Simulation summary

| compound | case | functional | remark | pre-reaction adsorption energy (negative = energetically favorable) [eV] |
|---|---|---|---|---|
| α-cristobalite SiO2(101) at a hydroxyl coverage of 4.9 nm⁻² (one OH per silanol Si) | reaction O-AlMeCl* + H2O → O-AlMe(OH)* + HCl (co-reactant's ligand exchange; following O-H* + AlMe2Cl → O-AlMeCl* + CH4; the grafted Al is bonded to one O and one OH of the surface), simulation cell of area 1.63 nm² | HSE06-D3(BJ)//r2SCAN+rVV10 | not checked against measurements; includes a rearrangement of the surface | -1.11 |